CaPb2SnTe2Se2 in P4/mmm, No. 123 was studied in r2SCAN+rVV10, where its atomic volume equals 31 Å³ per atom.

Sc2SiSe5 in Fddd was studied in r2SCAN+rVV10, where its atomic volume equals 24 Å³ per atom.

Within DFT-r2SCAN, Sr3Er2Ru12O36 in P-3m1, No. 164 is found to have an atomic volume of 13 Å³ per atom.

Within DFT-r2SCAN, CaAlSbO4 in P21/c, No. 14 is found to have an atomic volume of 14 Å³ per atom.

Within DFT-r2SCAN, ZrNbAl in Pmm2, No. 25 is found to have an atomic volume of 19 Å³ per atom.

Ti5Mn3C in P4/mmm, No. 123 was studied in DFT-PBEsol, where its atomic volume equals 13 Å³ per atom.

CuNiO2 in Cmme was studied in r2SCAN+U, where its atomic volume equals 9 Å³ per atom.

Within DFT-r2SCAN, ScSi3 in Pmma is found to have an atomic volume of 19 Å³ per atom.

Within r2SCAN+rVV10, Y2ZrGeTe6 in P2, No. 3 is found to have an atomic volume of 33 Å³ per atom.

Within r2SCAN+rVV10, Mg2Sc2Se5 in C2/m, No. 12 is found to have an atomic volume of 23 Å³ per atom.

Within DFT-r2SCAN, Ge3MoO8 in C2/m, No. 12 is found to have an atomic volume of 10 Å³ per atom.

SrMn(CO3)2 in P21, No. 4 was studied in r2SCAN+U, where its atomic volume equals 12 Å³ per atom.

Within DFT-r2SCAN, YGaMoO6 in P21/c, No. 14 is found to have an atomic volume of 12 Å³ per atom.

Within r2SCAN+rVV10, AgRuS3 in P3m1 is found to have an atomic volume of 18 Å³ per atom.

Pb2InGaTe5 in Pbca, No. 61 was studied in r2SCAN+rVV10, where its atomic volume equals 35 Å³ per atom.

Within DFT-r2SCAN, Mn5NiSi6 in P21, No. 4 is found to have an atomic volume of 12 Å³ per atom.

Within r2SCAN+rVV10, Fe2VS4 in C2 is found to have an atomic volume of 16 Å³ per atom.

NaBe4N3 in Cmcm was studied in DFT-r2SCAN, where its atomic volume equals 8 Å³ per atom.

MgBe2O3 in P61, No. 169 was studied in DFT-r2SCAN, where its atomic volume equals 8 Å³ per atom.

Sr3As4O12Cl2 in P-3, No. 147 was studied in r2SCAN+rVV10, where its atomic volume equals 15 Å³ per atom.

Within r2SCAN+rVV10, Co3TiS5 in P-3m1, No. 164 is found to have an atomic volume of 15 Å³ per atom.

ScSbO in P4/nmm, No. 129 was studied in r2SCAN+rVV10, where its atomic volume equals 17 Å³ per atom.

Eu2Y2Se5 in I4/mmm was studied in DFT-r2SCAN, where its atomic volume equals 27 Å³ per atom.

Within DFT-r2SCAN, Sr2VO4F in P21/c, No. 14 is found to have an atomic volume of 15 Å³ per atom.